Calculated properties

| Formula | Symmetry | System | Method | Remark | Calculated smallest valence-to-conduction band gap at the same k-point [eV] |
|---|---|---|---|---|---|
| Ti2Sn3S7Se3 | P3m1 | -1.5% uniaxial strain along [11-20] | revPBE0 | doubtful: the cells may differ in a second way, such as a distortion that only some of them made, so their differences needn't come from the stated change | 1.597 |
| Pb2Zn3Se3Te2 | R3m | cell parameters taken from Cd2Zn3Se3Te2 | DD-PBE0+SOC | - | 1.309 |
| beta-Ge3N4 | P63/m | - | MGGAC | - | 3.162 |
| In2Ga2STe3 | P3m1 | +3% biaxial strain in the (0001) plane, other dimensions held | r2SCAN+D3(BJ) | - | 0.441 |
| GaO | Imm2 | uniaxial [010] strain of -1% | revPBE0 | - | 3.603 |
| Pb2ScTaO6 | P4/mmm | - | PBEsol | - | 1.971 |
| AlB7N8 | P3m1 | +1% biaxial strain in the (0001) plane, other dimensions held | RS-DDH | - | 6.698 |
| ordered Al0.25Ga0.75P | P3m1 | applied [0001]–[1-100] shear of +3.6% | mBJ | - | 2.315 |